First-principles data

Crystal & Symmetry & Case & Functional & Remark & Result \\
\hline
SiO2/GaN(1-100) & - & Si atom (bonded to 3 O at 1.61 to 1.66 Å and 1 Ga at 2.52 Å; 2.1 Å from the defect's centre; 1.1 Å into the amorphous SiO2 from the interface) at an N vacancy (charge -1; 0.6 Å into the GaN from the interface) in a stack & PBEsol ΔSCF on HSE06 geometries & atoms' shifts narrowly missed their lab check; one small model of the interface; the frozen core made Si's shifts 12% too large in test molecules & defect-induced shift in the Si 2p binding energy of the same atom -1.48 eV; Si 2p initial-state shift referenced to the same atom without the defect -0.83 eV; final-state (screening) contribution to the Si 2p binding energy shift relative to the same atom in the defect-free structure -0.65 eV \\
silicon & - & substitutional S dopant (SSi), zero net charge & PBEsol (partly with r2SCAN force constants) + T-matrix and Boltzmann transport & the same calculation in r2SCAN missed its lab check; rough, as its electronic state depends on the k-points; the force constants are rough; sensitive to a small gap between the defect's levels & defect concentration for a 10% reduction in lattice thermal conductivity at 300 K 3.6e+18 cm^-3; defect concentration for a 50% reduction in lattice thermal conductivity at 300 K 6.3e+19 cm^-3 \\
gallium zinc oxide (amorphous, 5 Ga per 1 Zn) & - & Ga atom (bonded to 4 O at 1.82 to 1.96 Å), quenched, defect-free, sample ID 4 & LAK on r2SCAN geometries & such values missed their lab check; a learned potential made the glass & nuclear quadrupole coupling constant C_Q of ⁷¹Ga 25.8 MHz \\
fourth transition state in the aqueous cleavage of the B-O bond of B(OH)2-OSi(OH)3 (a cluster model of borosilicate glass) by water & - & 6 further explicit waters, in pure water, associative path; at this point: B-O breaks & ωB97M-V/SMD//B3LYP-D4 & - & Wiberg bond index of the B–O bond to the leaving group 0.34; intrinsic atomic orbital partial charge on the central boron atom 0.92 e; net atomic charge of the leaving O from IAO population analysis -0.82 e \\
reaction [Hf(C2H5NO2)(OH)2(H2O)3]²⁺ ⇌ [Hf(C2H4NO2)(OH)2(H2O)3]⁺ + H⁺ in aqueous solution & - & ligand, in any protonation state: glycinate & DLPNO-CCSD(T)/CBS//B3LYP-D4 plus ωB97M-V/SMD solvation with no outer waters and a literature proton hydration energy & the same calculation in ωB97M-V/SMD missed its lab check; the method's mean absolute error on like measurements is 4.4 log units & ionisation constant pKa at 25 °C 1.0 \\
4H-SiC(0001), with one OH on each top Si atom & - & those unreacted O-H bonds that were held in place (1 per cell) around the step O-H* + HfCl4 → O-HfCl3* + HCl, 1.0 nm² cell & finite-field PBEsol & not checked against measurements; an idealized termination; each bond is taken as a local mode & integrated molar absorption coefficient summed over their IR stretching bands (before the step, field normal to the surface) 7 km/mol \\
non-crystalline In–Ga–Zn oxide with [In]:[Ga]:[Zn] = 3:2:1 & - & Ga atom (bonded to 4 O at 1.80 to 1.90 Å), quenched, defect-free, sample ID 7 & LAK on r2SCAN geometries & such values missed their lab check; a learned potential made the glass & nuclear quadrupole coupling constant C_Q of ⁷¹Ga 18.7 MHz \\
aluminum nitride & - & Be–Hf complex (BeAl–HfAl), in the q = 0 charge state & r2SCAN meta-GGA & - & N Bader charge (one atom, 1.2 Å from the defect center) -2.15 e; N Bader charge (one atom, 1.9 Å from the defect center) -2.38 e; average Bader charge of 2 N atoms 2.7 Å from the defect center -2.19 e; average Bader charge of 2 Al atoms 2.7 Å from the defect center 2.40 e; average Bader charge of 2 N atoms 2.9 Å from the defect center -2.40 e; N Bader charge (one atom, 3.4 Å from the defect center) -2.22 e \\
indium(III) phosphide & F-43m & ordered Be-for-In substitution (1 per 8 In sites), In7BeP8 (F-43m), uncharged cell, pure shear stress on (111) along [11-2], other stresses zero & r2SCAN meta-GGA & - & shear stress (true) at 21% applied shear strain 3.69 GPa; shear stress (true) at 24.5% applied shear strain 4.04 GPa; shear stress (true) at 28% applied shear strain 4.34 GPa; shear stress (true) at 31.5% applied shear strain 4.58 GPa; shear stress (true) at 35% applied shear strain 4.78 GPa; shear stress (true) at 38.5% applied shear strain 4.92 GPa \\
single Cu adatom on the Ta_0.75Ni_0.25 top layer of Ta(110) & - & - & RPBE & not checked against measurements; the added element's arrangement is assumed & adatom–surface atom exchange barrier, E_ex 0.761 eV \\
IGZO & P2/m & Al–Li complex (AlZn–LiZn), Ga and Zn ordered in rows, charge +1, spin 1/2, about C1 symmetry, nucleus: Ga with 4 O at 1.84 to 1.89 Å, 2.63 Å from the atom with the most spin & HSE06 hybrid DFT & the isotropic part lacks core polarization & smallest-magnitude principal value of the ⁶⁹Ga hyperfine tensor -40.9 MHz; intermediate-magnitude principal value of the ⁶⁹Ga hyperfine tensor -41.8 MHz; largest-magnitude principal value of the ⁶⁹Ga hyperfine tensor -43.3 MHz \\
aminated m-HfO2(001) (bridging NH2: 3.8 nm⁻², bridging OH: 3.8 nm⁻²) & - & band of the twist of NH2 bonded to two Hf (mixed with the wag of NH2 bonded to two Hf; one mode per cell) at the reacting site before the step N-H* + SiMe3(NMe2) → N-SiMe3* + HNMe2, simulation cell of 1.1 nm² & r2SCAN+rVV10 & less sure, as it couples to atoms that were held & fraction of the band's vibrational character from the assigned motion 69 % \\
single adsorbed palladium atom on a pseudomorphic palladium double layer supported on W(110) & - & - & transition-state theory on PBEsol with r2SCAN+rVV10's prefactor & not checked against measurements; the added element's arrangement is assumed & single-path hopping rate in the most favorable direction at 25 °C 3600 s⁻¹; single-path hopping rate in the most favorable direction at 100 °C 220000 s⁻¹; single-path hopping rate in the most favorable direction at 250 °C 2.4e+07 s⁻¹; single-path hopping rate in the most favorable direction at 400 °C 3.3e+08 s⁻¹ \\
the reaction Al(CH3)2Cl* → Al(CH3)2* + Cl* on Al-terminated RuAl(100) precovered with 3.1 (Cp) per nm² & - & 1.61 nm² cell & RPBE//rev-vdW-DF2 & the barrier may be far too high, as the top wasn't joined to the reactant; any barrier to entering the layer is left out; no saddle, as the path falls straight to the products & highest energy on the proposed pathway, relative to the vapor-phase reactant 1.44 eV \\
gaseous CdI & - & name: cadmium monoiodide & binary-encounter-Bethe (BEB) theory on G0W0 levels//ωB97X-D3(BJ) & this method missed its lab check & total electron-impact ionization cross section at the peak 10.8 Å² \\
O diffusion along the coincidence interface of Cu(111) with two sheets of graphene & - & matched at 12:13 surface cells, rotated by 16.1°, graphene strained by -1.5% and -1.5% & r2SCAN+rVV10 & the same calculation in r2SCAN missed its lab check; an idealized interface & oxygen interstitial migration energy in the [-101] direction 0.39 eV; oxygen interstitial migration energy in the [1-21] direction 0.39 eV \\